First-principles data

Crystal & Space group & Functional & Surface formation energy [J m-2] \\
\hline
MgBe₃O₄(102) surface & I4̄2m & r2SCAN meta-GGA & 1.3 \\